Computed values

r2SCAN+rVV10 with HSE06 band edges gives GeH on BiTeI (remark: unreliable, as it has next to no gap; this method failed a lab check: barrier for holes) a ΔEv (BiTeI relative to GeH) of -1.177 eV. r2SCAN+rVV10 with HSE06 band edges predicts that a BiClTe/phosphorene heterobilayer (remark: this method failed a lab check: barrier for holes) has a ΔEv (phosphorene relative to BiClTe) of 0.510 eV. r2SCAN+rVV10 with HSE06 band edges predicts that GeI2 on BiClTe (remark: this method failed a lab check: barrier for holes) has a ΔEv (BiClTe relative to GeI2) of 0.392 eV. r2SCAN+rVV10 with HSE06 band edges gives a bismuth tellurobromide/In2Se3-tet heterobilayer (remark: unreliable, as it has next to no gap; this method failed a lab check: barrier for holes) a ΔEv (In2Se3-tet relative to BiTeBr) of 1.408 eV.